{"compound": "ordered Mg0.5Zn0.5O", "space_group": "R-3m", "method": "HSE06", "remark": "doubtful: it includes the strain energy of another functional's geometry", "E − E(P4/mmm) [meV per atom]": 0.71}